rev-vdW-DF2//r²SCAN+rVV10 gives the removal of one surface atom as HfBr4(g) on initially clean monoclinic HfO2(-111) with 6.9 HBr per nm² adsorbed (A = 1.31 nm² per surface cell) (remark: not checked against measurements; a rebuilt layer, which a real surface needn't reach; an upper bound) an energy of removal at the most favourable site found, using surface ligands where any are needed of 3.34 eV. RPBE//r²SCAN+rVV10 gives the removal of one surface atom as GeO(g) on Cl/Si0.5Ge0.5(100)-(2×1) (one Cl per dimer atom) + 1.6 O(ads) per nm² (A = 1.23 nm² per surface cell) (remark: not checked against measurements; a rebuilt layer, which a real surface needn't reach; an upper bound; one random arrangement of the alloy) an energy of removal at the most favourable site found, using surface ligands where any are needed of 2.84 eV. HSE06//r²SCAN+rVV10 gives the removal of one surface atom as SiI4(g) on (2×1)-reconstructed Si(100) with one H on every dimer atom after H→I exchange of 6.8 per nm² (A = 1.18 nm² per surface cell) (remark: not checked against measurements; an upper bound) an energy of removal at the most favourable site found, using surface ligands where any are needed of 5.08 eV. RPBE//r²SCAN+rVV10 predicts that the removal of one surface atom as AlCl3(g) on rearranged OH-terminated amorphous Al2O3 with 3.6 OH/nm² replaced by Cl (A = 1.11 nm² per surface cell) (remark: not checked against measurements; a rebuilt layer, which a real surface needn't reach; an upper bound; one patch of a glass that a learned potential made) has an energy of removal at the most favourable site found, using surface ligands where any are needed of 3.96 eV. rev-vdW-DF2//r²SCAN+rVV10 predicts that the removal of one surface atom as Cu(g) on initially bare Cu(110), after adsorbing 11.2 S per nm² (0.72 nm² cell) (remark: not checked against measurements; a rebuilt layer, which a real surface needn't reach; an upper bound) has an energy of removal at the most favourable site found, using surface ligands where any are needed of 3.83 eV. RPBE//r²SCAN+rVV10 gives the removal of one surface atom as AlI(g) on Al(111) slab, initially bare, with I surface coverage of 10.9 atoms per square nanometre (A = 0.83 nm² per surface cell) (remark: not checked against measurements; a rebuilt layer, which a real surface needn't reach; an upper bound) an energy of removal at the most favourable site found, using surface ligands where any are needed of 0.42 eV.